At the r2SCAN with HSE06 band edges level, indium-site potassium in bixbyite indium(III) oxide (No. 206) (site 8a at 0 0 0) shows a zero-phonon transition energy for electron capture by the q = -1 defect of 1.15 eV, a lattice reorganization energy λ (e⁻ capture, initial q = -1) of 0.88 eV, a mean energy of the phonons coupled to electron capture by a center of charge -1 of 47 meV, a lower bound on the HR factor for electron capture at charge -1 of 18.7 and a classical CC-diagram barrier to nonradiative electron trapping by a defect of charge -1 of 0.02 eV.

At the r2SCAN level, the Hf4TaC5(0001) surface (No. 166) (Hf-terminated, with C, Hf, C, Hf, C and Hf beneath and, on the other side, C-terminated, with Ta beneath) shows an average surface energy of 4.89 J m⁻² and an isotropic part of the mean tensile surface stress of -2.0 N/m.